Computed values

When AgP2 (#14) ((100) in-plane biaxial strain of +2%) is calculated with HSE06, the calculated band gap is 1.38 eV.

When Cs2K2Cd4AsP3 (Cm) is calculated with r²SCAN+D3(BJ)-ATM, the electron effective mass is 0.07 m_0.